r²SCAN gives Y2Co2Zn (C2/c) a DOS(E_F) of 0.48 per eV per atom. r²SCAN gives monoclinic Ir4Si5 (P2_1/m) a shear modulus of elasticity of 107 GPa, a tensile modulus of 276 GPa, a Poisson's coefficient ν of 0.29, a crystal density of 11.6 g/cm³, a bulk modulus under hydrostatic loading of 218 GPa and a universal elastic anisotropy index of 0.22. r²SCAN predicts that orthorhombic AgMg3Zn (Cmcm) has a spectral width of the indefinite-permittivity range of 0.00 eV and an average interband contribution to Im(ε) in the 800–2500 nm range of 42. r²SCAN predicts that Ba6Au5Bi (Immm) has an unscreened Drude plasma frequency ħω_p of 2.80 eV, a minimum Drude plasma frequency over polarization directions of 2.39 eV, a lowest-energy plasmon of 8.92 eV, a plasmonic figure of merit −ε′/ε″ at 633 nm of 0.16, a solar energy absorption of an opaque layer of 52 % and a VLT (10 nm film) of 45 %. r²SCAN predicts that orthorhombic GaNi3V2 (Cmmm) has a plasma frequency of 3.85 eV, an RMS Fermi velocity of 3.34 ×10⁵ m/s, a ρ_0λ product of 12.0 ×10⁻¹⁶ Ω m², a min. plasma freq. of 2.73 eV, a plasma frequency along the direction where it is highest of 5.15 eV and a product of resistivity and electron mean free path along the most favourable axis of 7.35 ×10⁻¹⁶ Ω m². r²SCAN gives Ca5CrN5 (Pbcm) a hole effective mass along the c axis of 3.7 m_0 and a hole effective mass along [100] of 9.1 m_0. r²SCAN + spin-orbit coupling predicts that tetragonal AgGa2MnRh4 (P4/mmm) has a magnetic anisotropy energy density of 0.24 MJ/m³ and a magnetic anisotropy ΔE of 0.17 meV per magnetic atom. r²SCAN gives alpha-O6P2Zn a zz component of the Zn electric-field-gradient tensor in its principal axis system of -2.47 ×10²¹ V/m², a Zn quadrupolar asymmetry parameter η_Q of 0.02, a modulus of the zinc nuclear quadrupole coupling e²Qq/h of 7.29 MHz, a highest-frequency Zn NQR line of 2.19 MHz, a zz component of the P electric-field-gradient tensor in its principal axis system of -7.43 ×10²¹ V/m² and a P quadrupolar asymmetry parameter η_Q of 0.30. r²SCAN gives tetragonal GdKNaO5Ta (P4/nmm) a mean local plus induced spin moment per Gd atom of 7 μB. r²SCAN predicts that trigonal BiCaO6Sb (P-31c) has a bulk/shear modulus ratio of 1.99, a compressional wave velocity of 5.21 km s⁻¹, a shear sound velocity of 2.85 km s⁻¹, a mean sound velocity v_m of 3.18 km s⁻¹, a characteristic Debye temperature Θ of 393 K and an amorphous limit of the lattice thermal conductivity of 1.0 W/mK. r²SCAN gives monoclinic Ba2Pt6SiSn (C2/m) an elastic stiffness constant C11 of 150 GPa, an elastic stiffness constant C12 of 84.6 GPa, an elastic stiffness constant C13 of 82.6 GPa, an elastic stiffness constant C22 of 158 GPa, an elastic stiffness constant C23 of 77.5 GPa and an elastic stiffness constant C33 of 160 GPa. r²SCAN+rVV10 gives monoclinic ClCuH3O3Zn (P2_1/m) a K_0 of 46 GPa. r²SCAN+rVV10 predicts that Fr2SiCl6 (Fm-3m) has a m_e* (DOS) of 0.65 m_0, an effective conduction band density of states (300 K) of 1.3e+19 per cm³, an energy separation to the next conduction band of 2.80 eV, a hole mass of 3.8 m_0, a valence-band density-of-states effective mass of 12 m_0 and a N_v at 300 K of 1.1e+21 per cm³. r²SCAN + spin-orbit coupling predicts that Ag2ScInO4 (P-3m1) has a spin-splitting energy ΔE (VB) of 0.00 meV, a valence-band spin-splitting coefficient α of 0.00 eV Å, a spin-orbit-induced spin splitting in the conduction band of 0.00 meV and a spin-splitting strength α in the conduction band of 0.00 eV Å. r²SCAN+rVV10 predicts that orthorhombic Ge2SSe2Sn (Cmc2_1) has an effective electron mass in the b direction of 0.49 m_0, a m_e*[100] of 0.57 m_0 and an electron effective mass along c of 3.2 m_0. r²SCAN gives orthorhombic Ir3Mg2Zn3 (Amm2) a worst-axis ρ_0λ of 26.9 ×10⁻¹⁶ Ω m². r²SCAN predicts that Ho5Re2O12 (C2/m) has a Re spin moment magnitude (with SOC, without 4f moments) of 0.23 μB and a net spin magnetic moment with spin-orbit coupling, excluding 4f moments of 0.96 μB per formula unit. r²SCAN predicts that trigonal NpO6RhY (P-31c) has an effective mass of holes in the a–b plane of 2.7 m_0 and a hole effective mass along the c axis of 2.8 m_0. r²SCAN predicts that orthorhombic Ir2Pt3V3 (Immm) has an absolute local spin moment on Ir including SOC of 0.12 μB and a total m_s (with SOC) of 0.65 μB per formula unit. r²SCAN+rVV10 predicts that Ta2VSe2S4 (Cm) has a modulus of the vanadium nuclear quadrupole coupling e²Qq/h of 4.58 MHz, a highest-frequency V NQR line of 0.982 MHz, a zz component of the Se electric-field-gradient tensor in its principal axis system of -8.89 ×10²¹ V/m² and a Se quadrupolar asymmetry parameter η_Q of 0.94. r²SCAN predicts that CsPN2 (C2/c) has a m_e* (DOS) of 0.48 m_0, an effective conduction band density of states (300 K) of 8.4e+18 per cm³, an energy separation to the next conduction band of 0.41 eV, a hole mass of 2.2 m_0, a valence-band density-of-states effective mass of 6.0 m_0 and a N_v at 300 K of 3.7e+20 per cm³. r²SCAN predicts that monoclinic NiPd4Pt (C2/m) has a logarithmic volume derivative of the magnetic moment of 0.88 and a bulk modulus under hydrostatic loading of 192 GPa. HSE predicts that hexagonal H9ReSr (P6_3/mmc) has a theoretical direct band gap of 4.86 eV, a theoretical E_g (with SOC) of 4.57 eV and a theoretical min. direct gap (incl. SOC) of 4.57 eV. r²SCAN gives ThHg2Cd (Fm-3m) a CIE L* of 79, an a* value of 1, a b* of 4 and a C* of 4.